Crystal & Space group & System & Functional & Result \\
\hline
GeSi2C2Sn & Pmm2 & N atom occupying a C lattice site (N_C) (next to 4 Si), 1 in 8 & SCAN & density of states within about 0.4 eV of the Fermi energy 0.179 states/eV per atom \\
IrCaSr2 & Pnma & Co atom occupying an Ir lattice site (Co_Ir), 1 in 8 & HSE06 hybrid DFT & substitution energy 2.69 eV \\
ScY2N3 & Immm & Se atom occupying a N lattice site (Se_N) (site 2 of 2), 16.7% Se & r2SCAN meta-GGA & lattice parameter a 3.458 Å; b 4.989 Å; unit-cell parameter c 10.48 Å; average distance from the impurity site to the 6 nearest atoms 2.678 Å; volume change per atom 10.74 % \\
InSn3Se4 & P4/mmm & (110) surface, 14.8 Å film & DFT-LDA & work function φ 4.45 eV \\